Computed values

## CuBSeS (P$\bar{4}$), 2/2 superlattice
GGA-PBEsol results
mean electron effective mass: 0.48 m_e

## Cs2SnGeI6 (Fm-3m), 1 + 1 superlattice
optB86b-vdW results
remark: doubtful: the gap is so narrow that the bands may be inverted
mean electron effective mass: 0.07 m_e